Computed values

With ωB97M-V/SMD//B3LYP-D4, we obtain for the acetic acid attack in water that cleaves the Ta–O bond of a TaO(OH)₂-OTaO(OH)₂ cluster used to model Ta₂O₅ (plus 3 explicit H2O, etchant conc. 1 M, route beginning with attachment of the incoming group to the metal) (remark: this method missed its lab check; includes the metal's uptake of water; the metal may hold too few waters; forms with a further bridge, which can be much lower, were left out) an electronic energy of the third transition state relative to the separated reactants (H transfer) of -127.4 kJ/mol.